Relaxed structures from a DFT study of interstitial O near the interface of Al2O3 on Al0.25Ga0.75N(0001)

They can include metastable forms and reference structures, such as a clean host or a free molecule. Learned potentials proposed many of the starting structures, and made any amorphous part.

A periodic cell (Al71Ga56H4N75O80, charge +1, net moment 1 μB), relaxed in r2SCAN:
286
Lattice="11.4785 0 0 -0.4415 11.47 0 -0.3357 -0.4538 23.5157" pbc="T T T"
N 3.504 0.884 0.008
N 5.573 3.178 0.034
N 0.389 1.665 0.139
N 2.536 4.003 0.108
N 10.965 4.824 0.062
N 7.848 5.504 0.056
N 0.807 10.091 0.055
N 8.737 2.402 0.165
N 4.719 6.293 0.196
N 6.927 8.594 0.182
N 3.952 9.331 0.245
N 6.534 0.159 0.295
N 1.745 7.093 0.261
N 10.046 7.845 0.321
N 9.123 10.914 0.314
Ga 10.549 3.023 0.631
Ga 7.331 3.739 0.636
Al 5.18 1.457 0.715
Ga 2.203 2.18 0.7
Ga 2.57 10.623 0.747
Al 8.279 0.69 0.831
Ga 4.323 4.471 0.754
Ga 1.233 5.268 0.771
Ga 9.579 6 0.786
Ga 6.541 6.768 0.773
Al 3.494 7.577 0.831
Ga 0.36 8.355 0.839
Al 5.666 9.832 0.848
Ga 10.964 11.338 0.787
Ga 8.672 9.088 0.892
N 10.612 2.999 2.586
N 8.241 0.689 2.734
N 5.181 1.392 2.668
N 2.178 2.172 2.68
N 7.389 3.738 2.667
N 4.322 4.496 2.717
N 1.257 5.321 2.731
N 6.528 6.799 2.736
N 3.405 7.564 2.721
N 5.664 9.895 2.737
N 2.551 10.669 2.714
N 10.948 11.38 2.739
N 9.613 6.011 2.753
N 0.393 8.311 2.785
N 8.726 9.1 2.815
Ga 8.805 2.507 2.956
Al 6.498 0.182 3.334
Al 3.452 0.927 3.324
Ga 0.4 1.698 3.319
Ga 5.628 3.191 3.311
Ga 2.551 3.984 3.322
Ga 10.978 4.768 3.342
Ga 7.836 5.505 3.348
Ga 4.753 6.287 3.344
Ga 3.868 9.365 3.334
Al 1.69 7.056 3.359
Ga 10.071 7.808 3.37
Ga 6.952 8.583 3.397
Ga 0.808 10.117 3.386
Ga 9.167 10.901 3.383
O 9.338 2.629 4.858
N 6.457 0.117 5.238
N 3.414 0.878 5.245
N 0.396 1.705 5.29
N 5.541 3.218 5.274
N 2.516 3.984 5.282
N 10.98 4.758 5.317
N 7.8 5.538 5.311
N 4.789 6.318 5.309
N 1.669 7.056 5.26
N 10.029 7.824 5.325
N 3.811 9.373 5.289
N 0.809 10.127 5.337
N 9.165 10.834 5.347
N 6.983 8.563 5.354
N 8.251 2.315 5.613
Ga 5.158 1.413 5.914
Ga 2.155 2.183 5.944
Al 10.764 3.028 5.948
Ga 4.258 4.529 5.893
Ga 9.607 6.015 5.922
Al 6.518 6.82 5.911
Ga 3.42 7.582 5.918
Ga 0.34 8.328 5.934
Al 8.737 9.06 5.931
Ga 5.582 9.819 5.922
Al 2.536 10.623 5.923
Ga 11.39 -0.076 5.964
Ga 8.173 0.435 6.041
Ga 7.184 3.867 6.013
Ga 1.249 5.3 5.95
N 10.481 2.896 7.805
N 4.249 4.497 7.835
N 6.523 6.806 7.798
N 8.746 9.087 7.827
N 2.556 10.602 7.825
N -0.071 -0.055 7.92
N 5.149 1.438 7.864
N 2.05 2.227 7.921
N 7.393 3.719 7.924
N 1.24 5.225 7.925
N 9.604 6.004 7.861
N 3.421 7.618 7.87
N 0.338 8.311 7.883
N 5.566 9.862 7.87
N 8.259 0.654 7.952
Al 8.723 2.437 8.447
Ga 4.747 6.299 8.426
Ga 3.38 0.913 8.526
Al 0.324 1.678 8.547
Ga 5.582 3.228 8.481
Al 2.557 3.969 8.491
Ga 10.895 4.724 8.512
Ga 7.83 5.542 8.503
Ga 1.669 7.053 8.518
Ga 10.052 7.785 8.514
Ga 6.953 8.614 8.454
Al 3.839 9.369 8.485
Ga 0.8 10.088 8.543
Ga 9.2 10.856 8.54
Ga 6.461 0.171 8.552
N 8.771 2.464 10.33
N 4.759 6.276 10.341
N 5.586 3.263 10.401
N 2.643 3.977 10.395
N 7.804 5.536 10.438
N 6.93 8.693 10.385
N 3.845 9.41 10.379
N 6.443 0.199 10.497
N 3.354 0.886 10.491
N 0.291 1.681 10.488
N 10.867 4.689 10.473
N 1.684 7.027 10.485
N 10.054 7.752 10.458
N 0.841 10.042 10.505
N 9.21 10.873 10.471
Ga 7.397 3.708 10.922
Ga 1.226 5.199 10.896
Al 4.37 4.562 11.003
Ga 6.491 6.861 10.98
Ga 3.485 7.593 10.99
Ga 8.738 9.096 11.022
Al 5.584 9.896 11.012
Ga 8.274 0.684 11.071
Ga 5.105 1.508 11.061
Ga 2.072 2.228 11.078
Al 10.447 2.925 11.051
Al 2.543 10.594 11.125
Ga -0.066 -0.188 11.202
Ga 9.534 6.006 11.191
Ga 0.331 8.254 11.155
H 8.321 0.712 12.603
O 1.159 4.994 12.721
O 6.596 7.337 12.74
O 5.332 9.896 12.747
O 7.333 3.357 12.752
O 4.742 4.766 12.754
O 3.869 7.47 12.789
O 9.065 8.95 12.836
O 4.721 2.025 12.866
O 10.399 2.976 12.871
O 2.587 10.78 12.917
O 1.859 2.426 12.992
O 9.005 6.1 13.016
O -0.248 10.725 12.997
O 0.231 7.873 13.05
Al 5.687 3.388 13.634
Al 8.155 7.636 13.575
Al 0.502 3.573 13.679
Al 5.318 8.283 13.714
Al 8.755 2.843 13.755
Al 3.986 6.024 13.817
Al 0.837 6.375 13.791
Al 4.162 10.729 13.846
Al 3.304 2.176 14.002
Al 10.573 9.185 13.963
Al 1.139 11.155 14.195
O 8.688 1.274 14.629
O -0.359 5.338 14.598
O 2.401 6.168 14.663
O 5.546 0.396 14.823
O 4.136 3.556 14.844
Al 9.338 5.694 14.805
O 6.964 8.556 14.768
O 5.101 6.766 14.93
O 4.236 9.298 14.877
O 3.095 0.692 15.003
O 9.609 7.594 14.992
O 0.438 0.798 15.068
O 6.684 2.911 15.088
O 9.029 3.943 15.059
O 0.749 9.645 15.122
O 9.474 10.188 15.128
Al 10.165 0.441 15.27
Al 7.045 1.083 15.443
O 0.868 3.351 15.408
O 7.529 5.849 15.521
Al 8 9.543 15.857
Al 6.512 7.227 16.021
Al 7.499 4.136 16.183
Al -0.109 4.74 16.336
Al 4.514 0.758 16.36
Al 2.353 6.357 16.432
O 7.268 11.013 16.423
Al 0.554 1.928 16.558
Al 4.348 3.874 16.586
Al 4.032 9.03 16.569
O 2.515 8.104 16.746
O 10.31 1.282 16.791
O 9.75 5.686 16.817
Al 0.993 9.12 16.775
O 0.736 6.146 16.886
Al 9.655 7.471 16.911
O 6.15 1.347 17.044
O 7.992 8.165 16.99
O 3.816 2.276 17.127
O 5.931 4.432 17.224
O 5.314 7.947 17.228
O 3.269 5.123 17.298
O 10.81 8.783 17.3
O 3.956 10.665 17.303
O -0.207 3.414 17.556
O 8.485 3.705 17.672
Al 7.16 0.298 17.942
O 1.513 1.337 18.003
Al 9.606 2.388 17.957
O 1.575 9.818 18.361
Al 9.081 5.25 18.557
O 8.481 1.115 18.665
Al 3.269 2.237 18.807
O 9.731 7.109 18.86
Al 5.071 7.581 18.947
Al 5.893 4.548 19.043
Al 10.283 9.22 18.97
Al 1.525 -0.077 19.102
O 5.903 10.708 19.094
O 2.114 3.596 19.212
Al 2.926 5.228 19.24
O 8.686 10.024 19.214
Al 4.088 10.574 19.214
O -0.629 10.931 19.181
Al 0.289 3.351 19.331
O 4.653 5.918 19.312
O 3.748 8.733 19.266
O 1.691 6.568 19.354
O 3.403 0.531 19.473
O 10.555 2.064 19.486
O 4.8 3.186 19.523
O 10.642 4.835 19.521
Al 1.951 8.372 19.516
Al 9.847 0.395 19.562
O 7.528 5.129 19.571
Al -0.172 6.583 19.681
Al 7.109 9.602 19.716
O 6.503 8.007 19.804
O 0.125 8.438 19.942
O 1.584 -0.34 21.02
O 6.707 1.979 21.235
O 0.55 3.512 21.211
O 3.04 5.043 21.172
O 3.99 10.532 21.19
O 9.294 0.528 21.294
O 2.05 8.588 21.34
O 3.407 2.205 21.424
Al 5.221 2.849 21.395
O 5.794 4.671 21.421
O 10.833 6.308 21.447
Al 3.189 0.377 21.537
O 8.926 3.763 21.466
Al 7.588 5.049 21.495
O 7.233 9.675 21.492
Al 10.594 4.481 21.648
O 8.024 6.842 21.601
O 4.826 7.558 21.594
O 10.027 9.196 21.613
Al 0.477 9.516 21.616
Al 2.24 3.555 21.738
Al 6.627 7.99 21.746
Al 8.333 2.035 21.757
Al 4.47 5.811 21.838
Al 3.673 8.921 21.892
Al 9.634 7.461 22.006
Al 8.751 10.387 22.008
H 0.086 1.15 22.635
H 6.209 -0.317 22.784
H 1.373 6.67 22.756

A periodic cell (Al71Ga56H4N75O80, charge +1, net moment 1 μB), relaxed in r2SCAN:
286
Lattice="11.4785 0 0 -0.4415 11.47 0 -0.3357 -0.4538 23.5157" pbc="T T T"
N 3.493 0.882 0
N 7.86 5.521 0.028
N 8.752 2.388 0.113
N 5.597 3.178 0.127
N 2.53 3.999 0.109
N 10.955 4.798 0.096
N 0.807 10.092 0.055
N 0.372 1.679 0.187
N 4.718 6.299 0.19
N 6.928 8.595 0.182
N 6.549 0.155 0.3
N 1.743 7.083 0.27
N 10.049 7.853 0.315
N 3.955 9.33 0.251
N 9.122 10.924 0.324
Ga 7.413 3.736 0.597
Al 5.177 1.426 0.686
Ga 2.193 2.178 0.713
Ga 10.496 3.006 0.724
Ga 4.307 4.487 0.73
Ga 2.567 10.62 0.748
Ga 1.221 5.258 0.789
Ga 9.586 6.011 0.787
Ga 6.547 6.766 0.763
Al 3.492 7.577 0.838
Ga 0.362 8.355 0.839
Ga 10.963 11.339 0.797
Al 8.292 0.722 0.864
Ga 8.674 9.095 0.89
Al 5.673 9.834 0.856
N 7.504 3.757 2.582
N 5.171 1.374 2.653
N 2.166 2.167 2.696
N 10.544 2.97 2.685
N 4.314 4.492 2.722
N 1.249 5.304 2.748
N 9.632 6.027 2.745
N 6.526 6.795 2.73
N 3.406 7.554 2.732
N 5.663 9.897 2.749
N 2.554 10.665 2.714
N 10.95 11.371 2.744
N 8.239 0.692 2.753
N 0.402 8.307 2.783
N 8.726 9.094 2.811
Ga 5.709 3.203 2.909
Al 6.506 0.188 3.343
Al 3.439 0.923 3.333
Ga 0.378 1.693 3.343
Ga 8.77 2.475 3.322
Ga 2.544 3.97 3.34
Ga 7.857 5.519 3.325
Ga 4.76 6.28 3.347
Ga 3.87 9.363 3.34
Ga 10.958 4.75 3.362
Al 1.685 7.044 3.367
Ga 10.079 7.817 3.367
Ga 6.955 8.58 3.396
Ga 0.808 10.112 3.387
Ga 9.164 10.894 3.385
O 6.241 3.306 4.807
N 6.508 0.178 5.252
N 3.339 0.834 5.254
N 0.329 1.702 5.306
N 8.868 2.454 5.295
N 2.457 3.979 5.298
N 10.905 4.71 5.332
N 7.857 5.597 5.293
N 4.788 6.309 5.315
N 1.66 7.034 5.273
N 10.04 7.861 5.323
N 3.833 9.386 5.299
N 0.799 10.109 5.336
N 9.156 10.842 5.341
N 6.985 8.553 5.352
N 5.162 3.071 5.583
Ga 8.282 0.684 5.933
Al 10.563 2.945 5.949
Ga 9.639 6.074 5.922
Al 6.53 6.801 5.915
Ga 3.416 7.596 5.922
Ga 0.341 8.326 5.941
Al 8.729 9.09 5.929
Ga 5.635 9.841 5.921
Al 2.505 10.588 5.934
Ga 11.377 -0.092 5.96
Ga 5.067 1.197 6.011
Ga 2.086 2.175 5.96
Ga 7.728 3.824 5.952
Ga 4.119 4.638 5.985
Ga 1.171 5.271 5.96
N 7.431 3.692 7.839
N 6.525 6.799 7.8
N 8.747 9.092 7.825
N 2.551 10.593 7.834
N -0.066 -0.057 7.92
N 8.276 0.701 7.889
N 5.137 1.396 7.922
N 2.052 2.22 7.937
N 10.497 2.901 7.86
N 4.228 4.519 7.893
N 1.234 5.224 7.934
N 9.609 6.01 7.864
N 3.424 7.622 7.872
N 0.339 8.307 7.889
N 5.58 9.865 7.869
Ga 5.604 3.224 8.421
Ga 4.753 6.319 8.45
Ga 6.51 0.167 8.544
Al 8.751 2.433 8.475
Al 2.538 3.963 8.52
Ga 10.895 4.718 8.522
Ga 7.832 5.532 8.485
Ga 1.67 7.05 8.521
Ga 10.051 7.792 8.519
Ga 6.961 8.611 8.452
Al 3.848 9.374 8.487
Ga 9.19 10.876 8.508
Ga 3.359 0.898 8.559
Al 0.322 1.679 8.558
Ga 0.792 10.083 8.551
N 8.772 2.464 10.349
N 5.6 3.266 10.359
N 2.64 3.972 10.414
N 7.806 5.529 10.422
N 4.764 6.283 10.354
N 6.934 8.69 10.383
N 3.85 9.412 10.38
N 6.463 0.197 10.493
N 3.353 0.882 10.512
N 0.294 1.676 10.502
N 10.869 4.693 10.487
N 1.689 7.027 10.49
N 10.055 7.754 10.461
N 0.842 10.039 10.511
N 9.208 10.877 10.451
Ga 7.398 3.708 10.923
Ga 1.227 5.201 10.908
Ga 5.118 1.511 11.038
Al 4.379 4.557 10.989
Ga 6.499 6.859 10.979
Ga 3.487 7.597 10.997
Ga 8.742 9.102 11.014
Al 5.592 9.897 11.01
Ga 8.283 0.679 11.084
Ga 2.07 2.224 11.095
Al 10.453 2.927 11.057
Al 2.543 10.588 11.133
Ga -0.069 -0.19 11.199
Ga 9.536 6.005 11.187
Ga 0.332 8.252 11.158
H 8.341 0.697 12.615
O 4.755 4.765 12.742
O 1.168 4.994 12.731
O 6.6 7.336 12.739
O 5.335 9.894 12.745
O 4.73 2.031 12.85
O 7.338 3.357 12.75
O 3.87 7.471 12.795
O 9.066 8.956 12.832
O 10.406 2.977 12.878
O 2.587 10.769 12.923
O 1.862 2.424 13.003
O 9.005 6.102 13.01
O -0.25 10.726 12.999
O 0.234 7.873 13.053
Al 5.693 3.391 13.627
Al 8.158 7.641 13.571
Al 0.508 3.573 13.683
Al 5.32 8.282 13.714
Al 8.762 2.844 13.755
Al 3.992 6.017 13.813
Al 0.842 6.376 13.796
Al 4.166 10.726 13.845
Al 3.316 2.174 13.995
Al 10.573 9.186 13.962
Al 1.141 11.154 14.194
O 8.693 1.277 14.632
O -0.357 5.342 14.6
O 2.409 6.167 14.665
O 5.551 0.399 14.815
O 4.141 3.562 14.832
Al 9.341 5.698 14.799
O 6.966 8.557 14.765
O 5.106 6.761 14.928
O 4.243 9.299 14.879
O 3.103 0.691 14.997
O 9.612 7.596 14.987
O 0.442 0.799 15.071
O 6.687 2.913 15.084
O 9.033 3.946 15.058
O 0.751 9.646 15.123
O 9.475 10.188 15.129
Al 10.169 0.441 15.27
Al 7.048 1.086 15.44
O 0.87 3.354 15.412
O 7.535 5.852 15.514
Al 7.999 9.544 15.856
Al 6.515 7.227 16.018
Al 7.505 4.14 16.175
Al -0.109 4.742 16.338
Al 4.518 0.756 16.35
Al 2.358 6.356 16.432
O 7.267 11.014 16.42
Al 0.555 1.93 16.556
Al 4.351 3.877 16.574
Al 4.033 9.032 16.569
O 2.518 8.103 16.746
O 10.314 1.278 16.794
O 9.752 5.691 16.818
Al 0.996 9.118 16.776
O 0.74 6.146 16.886
Al 9.657 7.475 16.906
O 6.15 1.349 17.039
O 7.993 8.163 16.985
O 3.815 2.277 17.105
O 5.932 4.442 17.208
O 5.316 7.948 17.226
O 3.271 5.119 17.298
O 10.814 8.78 17.299
O 3.956 10.669 17.301
O -0.207 3.412 17.555
O 8.485 3.708 17.669
Al 7.159 0.301 17.938
O 1.527 1.335 17.999
Al 9.607 2.391 17.955
O 1.578 9.816 18.362
Al 9.082 5.255 18.553
O 8.48 1.12 18.661
Al 3.232 2.226 18.767
O 9.732 7.119 18.864
Al 5.072 7.588 18.946
Al 5.892 4.561 19.02
Al 10.279 9.208 18.971
Al 1.522 -0.083 19.103
O 5.901 10.716 19.095
O 2.105 3.593 19.213
Al 2.927 5.224 19.238
O 8.683 10.025 19.197
Al 4.087 10.578 19.214
O -0.628 10.924 19.171
Al 0.276 3.363 19.336
O 4.652 5.924 19.31
O 3.748 8.737 19.264
O 1.692 6.566 19.358
Al 9.848 0.388 19.549
O 3.403 0.539 19.475
O 10.558 2.061 19.482
O 4.79 3.198 19.492
O 10.642 4.843 19.505
Al 1.951 8.37 19.52
O 7.521 5.138 19.561
Al -0.173 6.579 19.688
Al 7.11 9.611 19.717
O 6.501 8.017 19.803
O 0.126 8.435 19.948
O 1.584 -0.337 21.015
O 6.702 1.987 21.228
O 0.545 3.518 21.216
O 3.042 5.04 21.169
O 3.989 10.535 21.19
O 9.296 0.521 21.275
Al 5.217 2.858 21.322
O 2.052 8.592 21.344
O 3.43 2.214 21.438
O 5.789 4.664 21.419
Al 3.188 0.381 21.532
O 8.926 3.768 21.451
Al 7.59 5.059 21.486
O 10.827 6.294 21.455
O 7.234 9.683 21.492
O 8.025 6.854 21.586
O 4.827 7.561 21.593
O 10.024 9.202 21.611
Al 0.476 9.52 21.618
Al 8.341 2.03 21.731
Al 2.239 3.555 21.738
Al 10.589 4.468 21.687
Al 6.629 7.998 21.745
Al 4.471 5.815 21.831
Al 3.674 8.925 21.897
Al 9.634 7.465 22.001
Al 8.75 10.396 22.018
H 0.036 1.197 22.681
H 6.251 -0.33 22.79
H 1.374 6.652 22.765

A periodic cell (Al71Ga56H4N75O80, charge +1, net moment 1 μB), relaxed in r2SCAN:
286
Lattice="11.4785 0 0 -0.4415 11.47 0 -0.3357 -0.4538 23.5157" pbc="T T T"
N 3.476 0.88 0.013
N 5.558 3.171 0.03
N 8.71 2.384 0.146
N 2.519 3.992 0.121
N 10.942 4.794 0.091
N 7.836 5.494 0.054
N 0.791 10.083 0.054
N 0.352 1.671 0.176
N 4.702 6.282 0.196
N 6.911 8.582 0.172
N 3.929 9.317 0.242
N 6.497 0.142 0.262
N 1.724 7.074 0.269
N 10.036 7.829 0.316
N 9.117 10.893 0.288
Ga 7.322 3.724 0.631
Al 5.158 1.45 0.706
Ga 2.172 2.172 0.715
Ga 10.486 3.006 0.693
Ga 2.553 10.615 0.746
Al 8.252 0.659 0.785
Ga 4.309 4.46 0.758
Ga 1.21 5.25 0.789
Ga 9.564 5.99 0.794
Ga 6.527 6.757 0.766
Al 3.474 7.564 0.83
Ga 0.346 8.347 0.84
Al 5.646 9.817 0.834
Ga 10.945 11.33 0.785
Ga 8.658 9.073 0.875
N 8.197 0.592 2.651
N 5.159 1.389 2.663
N 2.132 2.166 2.701
N 10.509 2.972 2.67
N 7.373 3.736 2.651
N 4.305 4.483 2.728
N 1.227 5.301 2.75
N 6.51 6.788 2.727
N 3.385 7.549 2.721
N 5.633 9.868 2.723
N 2.536 10.667 2.715
N 10.929 11.374 2.74
N 9.604 6.001 2.76
N 0.382 8.306 2.786
N 8.712 9.065 2.796
Ga 8.699 2.414 3.036
Al 6.472 0.152 3.3
Al 3.428 0.929 3.324
Ga 0.343 1.698 3.344
Ga 5.629 3.188 3.3
Ga 2.534 3.974 3.331
Ga 7.824 5.504 3.34
Ga 4.739 6.281 3.341
Ga 3.846 9.353 3.33
Ga 10.945 4.746 3.372
Al 1.672 7.046 3.361
Ga 10.063 7.796 3.368
Ga 6.936 8.573 3.384
Ga 0.793 10.117 3.386
Ga 9.148 10.862 3.352
N 8.638 1.982 4.924
N 6.455 0.125 5.212
N 3.404 0.905 5.249
N 0.287 1.744 5.32
N 5.657 3.219 5.277
N 2.538 3.98 5.294
N 10.991 4.77 5.343
N 7.801 5.623 5.305
N 4.789 6.319 5.309
N 1.673 7.065 5.263
N 10.044 7.825 5.325
N 6.976 8.584 5.344
N 3.809 9.382 5.287
N 0.813 10.146 5.338
N 9.191 10.762 5.318
O 8.935 3.035 5.736
Ga 5.176 1.425 5.906
Ga 2.115 2.19 5.949
Ga 4.293 4.519 5.891
Ga 9.622 6.038 5.932
Al 6.508 6.861 5.91
Ga 3.422 7.59 5.918
Ga 0.347 8.342 5.934
Al 8.74 9.04 5.927
Ga 5.582 9.836 5.912
Al 2.54 10.638 5.922
Ga 11.375 -0.077 5.966
Ga 8.207 0.408 5.953
Ga 7.226 3.982 6.048
Ga 1.268 5.31 5.958
Al 10.733 3.093 6.086
N 4.269 4.507 7.832
N 6.532 6.827 7.799
N 8.752 9.106 7.824
N 2.568 10.617 7.823
N -0.057 -0.034 7.923
N 8.291 0.722 7.854
N 5.166 1.458 7.853
N 2.068 2.237 7.926
N 10.559 2.94 7.934
N 7.409 3.746 7.926
N 1.265 5.249 7.935
N 9.619 6.021 7.875
N 3.437 7.637 7.87
N 0.349 8.328 7.884
N 5.584 9.89 7.861
Al 8.763 2.477 8.44
Ga 4.758 6.313 8.426
Ga 6.497 0.205 8.516
Ga 3.401 0.927 8.521
Ga 5.602 3.242 8.482
Al 2.574 3.982 8.494
Ga 7.844 5.573 8.519
Ga 1.687 7.076 8.522
Ga 10.063 7.81 8.52
Ga 6.961 8.636 8.454
Al 3.856 9.39 8.48
Ga 0.81 10.104 8.543
Ga 9.206 10.889 8.514
Al 0.358 1.688 8.588
Ga 10.928 4.769 8.563
N 8.781 2.479 10.329
N 4.769 6.288 10.341
N 5.601 3.278 10.401
N 2.657 3.989 10.4
N 7.816 5.555 10.447
N 6.938 8.71 10.383
N 3.858 9.426 10.373
N 6.467 0.217 10.468
N 3.373 0.899 10.487
N 0.312 1.686 10.518
N 10.883 4.719 10.513
N 1.697 7.045 10.49
N 10.064 7.773 10.462
N 0.851 10.056 10.504
N 9.215 10.894 10.451
Ga 7.411 3.724 10.927
Ga 1.249 5.217 10.915
Al 4.384 4.575 11.006
Ga 6.499 6.879 10.981
Ga 3.498 7.611 10.988
Ga 8.746 9.118 11.017
Al 5.596 9.919 11.005
Ga 8.286 0.702 11.068
Ga 5.125 1.519 11.052
Ga 2.093 2.238 11.09
Al 10.461 2.94 11.054
Al 2.554 10.607 11.12
Ga -0.058 -0.178 11.204
Ga 9.546 6.029 11.208
Ga 0.342 8.27 11.16
H 8.325 0.713 12.6
O 1.186 5 12.737
O 6.599 7.358 12.739
O 5.334 9.919 12.74
O 7.342 3.366 12.754
O 4.75 4.776 12.759
O 3.875 7.485 12.786
O 9.068 8.964 12.833
O 4.734 2.029 12.86
O 10.408 2.984 12.876
O 2.587 10.787 12.911
O 1.873 2.433 13
O 9.001 6.114 13.023
O -0.247 10.727 12.997
O 0.234 7.877 13.053
Al 5.695 3.395 13.636
Al 8.157 7.653 13.577
Al 0.513 3.578 13.682
Al 5.322 8.303 13.712
Al 8.763 2.851 13.759
Al 3.992 6.04 13.815
Al 0.844 6.382 13.8
Al 4.16 10.746 13.846
Al 3.318 2.175 14.002
Al 10.575 9.19 13.966
Al 1.142 11.157 14.193
O 8.693 1.279 14.627
O -0.359 5.346 14.597
O 2.411 6.181 14.668
O 5.553 0.405 14.825
O 4.147 3.551 14.845
Al 9.338 5.703 14.807
O 6.967 8.569 14.768
O 5.106 6.782 14.926
O 4.237 9.311 14.873
O 3.106 0.685 14.995
O 9.608 7.603 14.993
O 0.443 0.804 15.066
O 6.692 2.916 15.089
O 9.033 3.952 15.062
O 0.749 9.648 15.123
O 9.476 10.194 15.129
Al 10.17 0.447 15.266
Al 7.05 1.09 15.447
O 0.87 3.357 15.411
O 7.527 5.856 15.526
Al 8.003 9.552 15.861
Al 6.512 7.237 16.021
Al 7.5 4.142 16.185
Al -0.112 4.743 16.337
Al 4.519 0.758 16.361
Al 2.355 6.358 16.436
O 7.269 11.02 16.425
Al 0.555 1.931 16.559
Al 4.348 3.87 16.588
Al 4.03 9.034 16.563
O 2.515 8.106 16.746
O 10.311 1.282 16.79
O 9.749 5.692 16.818
Al 0.99 9.119 16.776
O 0.735 6.151 16.881
Al 9.651 7.475 16.913
O 6.149 1.352 17.047
O 7.989 8.172 16.991
O 3.809 2.272 17.123
O 5.928 4.43 17.226
O 5.31 7.95 17.227
O 3.265 5.118 17.298
O 10.807 8.782 17.301
O 3.954 10.666 17.303
O -0.209 3.414 17.555
O 8.485 3.706 17.67
Al 7.155 0.301 17.946
O 1.513 1.331 18.001
Al 9.606 2.389 17.955
O 1.572 9.814 18.362
Al 9.076 5.25 18.558
O 8.48 1.117 18.663
Al 3.25 2.229 18.799
O 9.724 7.111 18.865
Al 5.061 7.576 18.944
Al 5.884 4.543 19.045
Al 10.275 9.21 18.974
Al 1.518 -0.084 19.102
O 5.896 10.706 19.094
O 2.1 3.591 19.21
Al 2.92 5.217 19.243
O 8.679 10.021 19.212
Al 4.08 10.571 19.216
O -0.635 10.923 19.179
Al 0.278 3.356 19.334
O 4.643 5.914 19.312
O 3.742 8.73 19.269
O 1.687 6.559 19.354
O 3.394 0.527 19.475
O 10.554 2.06 19.483
O 4.781 3.186 19.52
O 10.635 4.835 19.511
Al 1.945 8.364 19.515
Al 9.844 0.392 19.556
O 7.52 5.122 19.57
Al -0.178 6.573 19.685
Al 7.101 9.592 19.707
O 6.495 7.997 19.797
O 0.122 8.427 19.938
O 1.573 -0.35 21.02
O 6.696 1.979 21.22
O 0.538 3.51 21.218
O 3.03 5.032 21.175
O 3.976 10.527 21.193
O 9.288 0.519 21.285
O 2.039 8.578 21.34
O 3.394 2.199 21.428
Al 5.207 2.844 21.39
O 5.783 4.665 21.418
Al 3.171 0.372 21.54
O 8.919 3.755 21.464
Al 7.579 5.04 21.494
O 10.826 6.287 21.453
O 7.224 9.664 21.482
O 8.015 6.832 21.596
O 4.815 7.549 21.591
O 10.021 9.177 21.598
Al 0.468 9.506 21.615
Al 8.321 2.026 21.746
Al 2.228 3.547 21.749
Al 10.583 4.463 21.676
Al 6.617 7.98 21.737
Al 4.458 5.804 21.838
Al 3.661 8.912 21.89
Al 9.626 7.445 22.002
Al 8.748 10.372 21.986
H 0.026 1.186 22.67
H 6.144 -0.336 22.752
H 1.35 6.643 22.764
